DFT results

Formula  Space group  Case  Functional  Result
MoRe3  P-6m2  -  GGA-PBEsol  average volume per atom 15 Å³/atom
HfGeSi4N8  I-4  +1% uniaxial strain along [001]  GGA-PBE  me* 0.55 m_e
AgHgSbS3  Cc  -  r²SCAN  average of the 3 shortest interatomic distances from the Sb site 2.490 Å
PbTiO2Te  P4/mmm  -  r²SCAN  formation energy -1.4 eV per atom